Computed values

Calculations on LaYAl<sub>2</sub>O<sub>6</sub> [I-42m] (uniaxial strain ε = -1.6% along [100]) with DFT-PBE yield a cell length c of 7.643 Å, a ρ<sub>calc</sub> of 5.890 g/cm^3, an average distance from each atom to its closest neighbor of 2.007 Å, a shortest bond length from Y to its first coordination sphere of 2.349 Å, a longest Y bond length in the first coordination shell of 2.349 Å and a mean ε<sub>trans</sub> of 0.367 %.

With DFT (LDA), we obtain for Hf<sub>2</sub>Ag [I4/mmm] (remark: doubtful) a cell length c of 11.69 Å.

Calculations on MnFe4Pd2Ni3 [P4mm] (+0.75% uniaxial strain along [100]) with DFT-PBE yield a cell length c of 17.85 Å, a ρ<sub>calc</sub> of 8.789 g/cm^3, an average distance from each atom to its closest neighbor of 2.560 Å, a shortest bond length from Fe to its first coordination sphere of 2.510 Å, a longest Fe bond length in the first coordination shell of 2.690 Å and a mean ε<sub>trans</sub> of -0.212 %.

Calculations on LiSc<sub>2</sub>Ga<sub>2</sub> [P4/mbm] (+1.2% (100) biaxial strain) with DFT-r2SCAN yield a cell length c of 4.159 Å, a ρ<sub>calc</sub> of 4.026 g/cm^3, an average distance from each atom to its closest neighbor of 2.717 Å, a shortest bond length from Sc to its first coordination sphere of 2.834 Å, a longest Sc bond length in the first coordination shell of 3.637 Å and a relative change in the (100) interplanar spacing of -1.078 %.

Calculations on SnGe<sub>4</sub>SeTe<sub>4</sub> [R3m] (-1.2% (0001) biaxial strain) with rVV10 yield a cell length c of 56.33 Å, a ρ<sub>calc</sub> of 5.710 g/cm^3, an average distance from each atom to its closest neighbor of 2.861 Å, a shortest bond length from Se to its first coordination sphere of 2.855 Å, a longest Se bond length in the first coordination shell of 3.208 Å and a relative change in the (0001) interplanar spacing of 1.421 %.

Calculations on Lu<sub>2</sub>Ge<sub>2</sub>O<sub>5</sub> [P-3m1] with DFT-PBE (remark: doubtful) yield a cell length c of 13.67 Å.

Calculations on rutile TiO<sub>2</sub> (uniaxial strain ε = +1% along [100]) with DFT-PBEsol yield a cell length c of 2.939 Å, a ρ<sub>calc</sub> of 4.261 g/cm^3, an average distance from each atom to its closest neighbor of 1.944 Å, a shortest bond length from Ti to its first coordination sphere of 1.944 Å, a longest Ti bond length in the first coordination shell of 1.982 Å and a mean ε<sub>trans</sub> of -0.385 %. When unstrained TiO2 (rutile, P42/mnm) is measured, a = 4.594, c = 2.962 Å and the density is 4.2 g/cm³ (specific gravity).

With DFT-PBEsol, we obtain for ordered In0.5Ga0.5AlO3 [R3] (+3% axial strain in the [11-20] direction) a cell length c of 13.26 Å, a ρ<sub>calc</sub> of 5.644 g/cm^3, an average distance from each atom to its closest neighbor of 1.916 Å, a shortest bond length from Al to its first coordination sphere of 1.868 Å, a longest Al bond length in the first coordination shell of 2.038 Å and a mean ε<sub>trans</sub> of -0.803 %.

With DFT-r2SCAN, we obtain for In<sub>3</sub>PSb<sub>2</sub> [I4/mmm] (uniaxial strain ε = -0.8% along [100]) a cell length c of 17.77 Å, a ρ<sub>calc</sub> of 6.630 g/cm^3, an average distance from each atom to its closest neighbor of 2.828 Å, a shortest bond length from Sb to its first coordination sphere of 2.969 Å, a longest Sb bond length in the first coordination shell of 3.203 Å and a mean ε<sub>trans</sub> of 0.261 %.

Calculations on Co<sub>3</sub>Ni<sub>3</sub>Sb<sub>2</sub> [P4mm] (uniaxial strain ε = -0.5% along [100]) with DFT-PBEsol yield a cell length c of 7.328 Å, a ρ<sub>calc</sub> of 10.11 g/cm^3, an average distance from each atom to its closest neighbor of 2.571 Å, a shortest bond length from Co to its first coordination sphere of 2.560 Å, a longest Co bond length in the first coordination shell of 2.601 Å and a mean ε<sub>trans</sub> of 0.165 %.

Calculations on Mg<sub>2</sub>Mn<sub>2</sub>N [P4/mmm] (uniaxial strain ε = +1.5% along [100]) with DFT-PBE (remark: not the ground state) yield a cell length c of 3.648 Å, a ρ<sub>calc</sub> of 4.103 g/cm^3, an average distance from each atom to its closest neighbor of 2.171 Å, a shortest bond length from Mn to its first coordination sphere of 1.824 Å and a longest Mn bond length in the first coordination shell of 3.094 Å.

With DFT-PBEsol, we obtain for Zn<sub>2</sub>SSe [P-4m2] (-1.5% (100) biaxial strain) a cell length c of 5.415 Å, a ρ<sub>calc</sub> of 4.920 g/cm^3, an average distance from each atom to its closest neighbor of 2.344 Å, a shortest bond length from Zn to its first coordination sphere of 2.319 Å, a longest Zn bond length in the first coordination shell of 2.414 Å and a relative change in the (100) interplanar spacing of 1.209 %.

Calculations on Ga<sub>5</sub>As<sub>4</sub>Sb [R3m] (uniaxial strain ε = +2.4% along [0001]) with DFT-PBEsol yield a cell length c of 51.07 Å, a ρ<sub>calc</sub> of 5.282 g/cm^3, an average distance from each atom to its closest neighbor of 2.490 Å, a shortest bond length from Sb to its first coordination sphere of 2.570 Å, a longest Sb bond length in the first coordination shell of 2.683 Å and a mean ε<sub>trans</sub> of -0.433 %.

With DFT-PBEsol, we obtain for Li<sub>8</sub>HfO<sub>6</sub> [R-3] (-1.2% (11-20) biaxial strain) a cell length c of 15.17 Å, a ρ<sub>calc</sub> of 4.241 g/cm^3, an average distance from each atom to its closest neighbor of 1.914 Å, a shortest bond length from O to its first coordination sphere of 1.856 Å, a longest O bond length in the first coordination shell of 2.430 Å and a relative change in the (11-20) interplanar spacing of 0.839 %.

Calculations on β-Sn<sub>3</sub>N<sub>4</sub> [P6<sub>3</sub>/m] (-1% (11-20) biaxial strain) with DFT-PBE yield a cell length c of 3.436 Å, a ρ<sub>calc</sub> of 5.752 g/cm^3, an average distance from each atom to its closest neighbor of 2.046 Å, a shortest bond length from Sn to its first coordination sphere of 2.045 Å, a longest Sn bond length in the first coordination shell of 2.077 Å and a relative change in the (11-20) interplanar spacing of 1.079 %. Experimentally, unstrained Sn3N4 (γ, spinel, Fd-3m) has a density of 7.42 g/cm³.

Calculations on Sr<sub>3</sub>CuFe<sub>2</sub>O<sub>6</sub> [P4/mmm] (uniaxial strain ε = +2.25% along [100]) with DFT-PBE yield a cell length c of 10.59 Å, a ρ<sub>calc</sub> of 5.314 g/cm^3, an average distance from each atom to its closest neighbor of 2.130 Å, a shortest bond length from Cu to its first coordination sphere of 1.955 Å, a longest Cu bond length in the first coordination shell of 2.016 Å and a mean ε<sub>trans</sub> of -0.610 %.

Calculations on Sc<sub>2</sub>Ag<sub>5</sub>Al [R-3m] (uniaxial strain ε = -1% along [11-20]) with DFT-PBE yield a cell length c of 23.07 Å, a ρ<sub>calc</sub> of 7.420 g/cm^3, an average distance from each atom to its closest neighbor of 2.833 Å, a shortest bond length from Sc to its first coordination sphere of 2.837 Å, a longest Sc bond length in the first coordination shell of 3.391 Å and a mean ε<sub>trans</sub> of 0.432 %.

Calculations on Fe<sub>4</sub>Co<sub>3</sub>Pt [P4/mmm] (-1% (100) biaxial strain) with DFT-PBE yield a cell length c of 2.851 Å, a ρ<sub>calc</sub> of 10.17 g/cm^3, an average distance from each atom to its closest neighbor of 2.465 Å, a shortest bond length from Pt to its first coordination sphere of 2.600 Å, a longest Pt bond length in the first coordination shell of 2.960 Å and a relative change in the (100) interplanar spacing of 1.734 %.

Calculations on K<sub>2</sub>Zn<sub>3</sub>N<sub>2</sub>Te [P6/mmm] with DFT (LDA) (remark: doubtful) yield a cell length c of 5.781 Å.

Calculations on Hf<sub>2</sub>Zn [I4/mmm] with DFT-PBEsol (remark: doubtful) yield a cell length c of 11.20 Å. As measured, it has a = 3.25, c = 11.21 Å (MoSi2 type).

With DFT-PBE, we obtain for Zr2Nb3C2N3 [I4mm] (+3% biaxial strain in the (100) plane) a cell length c of 23.45 Å, a ρ<sub>calc</sub> of 7.258 g/cm^3, an average distance from each atom to its closest neighbor of 2.249 Å, a shortest bond length from C to its first coordination sphere of 2.208 Å, a longest C bond length in the first coordination shell of 2.411 Å and a relative change in the (100) interplanar spacing of -1.953 %.

Calculations on Sn4S7Se [R3m] (-1.2% uniaxial strain along [11-20]) with DFT-PBEsol yield a cell length c of 17.93 Å, a ρ<sub>calc</sub> of 4.607 g/cm^3, an average distance from each atom to its closest neighbor of 2.578 Å, a shortest bond length from Se to its first coordination sphere of 2.681 Å, a longest Se bond length in the first coordination shell of 2.692 Å and a mean ε<sub>trans</sub> of 0.268 %.

With DFT-PBEsol, we obtain for Ge<sub>5</sub>Si<sub>9</sub> [R3m] (-0.5% (10-10) biaxial strain) a cell length c of 66.42 Å, a ρ<sub>calc</sub> of 3.518 g/cm^3, an average distance from each atom to its closest neighbor of 2.365 Å, a shortest bond length from Ge to its first coordination sphere of 2.382 Å, a longest Ge bond length in the first coordination shell of 2.439 Å and a relative change in the (10-10) interplanar spacing of 0.275 %.

With DFT-PBEsol, we obtain for MgGa<sub>2</sub>GeN<sub>4</sub> [I-4] (-1.5% (110) biaxial strain) a cell length c of 8.962 Å, a ρ<sub>calc</sub> of 5.373 g/cm^3, an average distance from each atom to its closest neighbor of 1.905 Å, a shortest bond length from Mg to its first coordination sphere of 2.023 Å, a longest Mg bond length in the first coordination shell of 2.033 Å and a relative change in the (110) interplanar spacing of 0.920 %.

With DFT-PBE, we obtain for MoP [P-6m2] (uniaxial strain ε = +2.4% along [11-20]) a cell length c of 3.178 Å, a ρ<sub>calc</sub> of 7.164 g/cm^3, an average distance from each atom to its closest neighbor of 2.458 Å, a shortest bond length from P to its first coordination sphere of 2.458 Å, a longest P bond length in the first coordination shell of 2.473 Å and a mean ε<sub>trans</sub> of -0.582 %. Measurements on unstrained MoP (P-6m2) find a density of 7.5 g/cm³. Measurements on unstrained MoP (WC type, P-6m2) find a = 3.23, c = 3.2 Å.

With DFT-r2SCAN, we obtain for Pb3ZrTi2O9 [Pmm2] (+3% biaxial strain in the (010) plane) (remark: doubtful) a cell length c of 4.450 Å.

With DFT-PBEsol, we obtain for GdScTe<sub>2</sub> [R-3m] (uniaxial strain ε = +0.8% along [1-100]) a cell length c of 20.61 Å, a ρ<sub>calc</sub> of 7.096 g/cm^3, an average distance from each atom to its closest neighbor of 2.956 Å, a shortest bond length from Gd to its first coordination sphere of 3.064 Å, a longest Gd bond length in the first coordination shell of 3.066 Å and a mean ε<sub>trans</sub> of -0.325 %.

With DFT-PBE, we obtain for MgZnO2 [R-3m] (remark: doubtful) a cell length c of 14.81 Å.

Calculations on tetragonal PbTiO3 [P4mm] (+1.2% biaxial strain in the (100) plane) with DFT-PBE yield a cell length c of 4.817 Å, a ρ<sub>calc</sub> of 7.054 g/cm^3, an average distance from each atom to its closest neighbor of 1.993 Å, a shortest bond length from Ti to its first coordination sphere of 1.743 Å, a longest Ti bond length in the first coordination shell of 1.743 Å and a relative change in the (100) interplanar spacing of -0.854 %. Measurements on unstrained PbTiO3 (tetragonal perovskite, P4mm) find a = 3.904, c = 4.152 Å (300 K) and a density of 7.97 g/cm³.

Calculations on Ba2ScTaO6 [P4/mmm] (+1% uniaxial strain along [100]) with DFT-PBEsol yield a cell length c of 8.259 Å, a ρ<sub>calc</sub> of 7.132 g/cm^3, an average distance from each atom to its closest neighbor of 2.163 Å, a shortest bond length from Sc to its first coordination sphere of 2.038 Å, a longest Sc bond length in the first coordination shell of 2.183 Å and a mean ε<sub>trans</sub> of -0.218 %.

With DFT-PBEsol, we obtain for Lu<sub>4</sub>ScGaAl<sub>2</sub>O<sub>12</sub> [R3] (uniaxial strain ε = +2.4% along [1-100]) a cell length c of 27.82 Å, a ρ<sub>calc</sub> of 7.643 g/cm^3, an average distance from each atom to its closest neighbor of 2.000 Å, a shortest bond length from O to its first coordination sphere of 1.921 Å, a longest O bond length in the first coordination shell of 2.331 Å and a mean ε<sub>trans</sub> of -0.804 %.

Calculations on LaYO<sub>3</sub> [P-3m1] (-0.5% (10-10) biaxial strain) with DFT-PBEsol yield a cell length c of 11.77 Å, a ρ<sub>calc</sub> of 6.288 g/cm^3, an average distance from each atom to its closest neighbor of 2.326 Å, a shortest bond length from Y to its first coordination sphere of 2.234 Å, a longest Y bond length in the first coordination shell of 2.249 Å and a relative change in the (10-10) interplanar spacing of 0.660 %.